Simulation summary

r²SCAN ΔSCF gives the O atom (of those within 4 Å) whose 1s level changes most at an O vacancy holding one H (charge +1) in amorphous Ga-Zn oxide (Ga:Zn = 1:5) (remark: not checked against measurements; a learned potential made the glass; some sites include a lasting rearrangement of the glass) a 1σ of the O 1s CLS (N = 22 sites) of 0.52 eV. LC-ωPBE-D3(BJ)/SMD//B3LYP-D4 with no outer waters and a literature proton hydration energy gives the acid dissociation [Bi(C6H5O7)(H2O)4] ⇌ [Bi(C6H4O7)(H2O)3]⁻ + H2O + H⁺ in aqueous solution (ligand, in any protonation state: citrate) (remark: the same calculation in ωB97M-V/SMD missed its lab check; the method's mean absolute error on like measurements is 4.1 log units) an ionisation constant pKa at 25 °C of 7.1. HSE06 on r²SCAN geometries predicts that an O atom (bonded to 2 Ga and 1 Zn; 3.64 Å from the defect) at an O vacancy (charge 0; the missing O was bonded to 2 Ga and 1 Zn; nearest metals Ga at 1.5 Å, Ga at 1.6 Å, Zn at 2.3 Å, Zn at 3.3 Å and Ga at 3.6 Å) in Ga-Zn-O in the amorphous phase (Ga:Zn at. ratio 1:1) (remark: such values missed their lab check; a learned potential made the glass) has a C_Q(¹⁷O) of -5.03 MHz. DFT-HSE06 predicts that a C vacancy near the interface of SiO2 on 4H-SiC(1-100) (5.6 Å into the 4H-SiC from interface 2, at a site bonded to 4 Si) (remark: one site in one model; this method missed its lab check; includes rebonding) has a fixed-geometry 0 → -1 level above the valence-band edge of 4H-SiC of 3.32 eV, an energy gained by relaxing the defect in charge state -1 from the geometry of charge state 0 of 0.67 eV, a fixed-geometry -1 → 0 level above the valence-band edge of 4H-SiC of 2.08 eV, an energy gained by relaxing the defect in charge state 0 from the geometry of charge state -1 of 0.57 eV and a ΔQ (0/-1) of 5.6 amu^½ Å. r²SCAN+rVV10 predicts that a 6-atom molybdenum cluster on the bare (0001) face of β-Si3N4 (lowest total energy among the structures sampled, no cluster-surface reaction) (remark: this method missed its lab check; includes a change of depth between the clusters; the surface is metastable, as it has a lower form; the flat form isn't level) has a binding energy relative to separate adsorbed clusters of 4 and 2 atoms (positive if bound) of -0.92 eV. LAK on r²SCAN geometries gives an In atom (bonded to 6 O; 3.63 Å from the defect) at an O vacancy holding one H (charge +1; as H on metal; the missing O was bonded to 3 In; nearest metals In at 2.1 Å, In at 2.3 Å, In at 2.4 Å, Zn at 3.1 Å and In at 3.8 Å) in amorphous In-Zn oxide (In:Zn = 5:1) (remark: such values missed their lab check, which had only other elements; a learned potential made the glass) a ¹¹⁵In NQCC (C_Q) of 316 MHz. ωB97M-V/C-PCM//B3LYP-D4 predicts that the wet-etch step in which aqueous HF2⁻ breaks the Si-O bond of the SiO2 cluster model Si(OH)2F-OSiH3 (no added explicit water, 1 mol L⁻¹ etchant, associative reaction path) (remark: this method missed its lab check; with so few waters the separated reactants lie too high, so the etchant seems too reactive) has a reactant-complex free energy at 25 °C, referenced to the free reactants of -11.1 kJ/mol, a ΔG_TS1 relative to the sum of the isolated reactants (Si–F bond making, T = 25 °C) of 8.6 kJ/mol, a Gibbs free energy change for forming the intermediate adduct from the separated reactants at 25 °C of -8.0 kJ/mol, a ΔG(TS2, Si–O cleavage + H transfer) vs. separated reactants at 25 °C of 25.6 kJ/mol and a G(product complex) − G(separated reactants) at 25 °C of -21.8 kJ/mol. DFT-r2SCAN predicts that h-BN-like AlN constrained to flat layers with 16.7% cation-site Y forming continuous columns along [0001] (Al40Y8N48 cell at its equilibrium lattice parameters) (remark: not checked against measurements) has a lattice parameter a of 3.381 angstrom and a unit-cell edge c of 4.456 angstrom.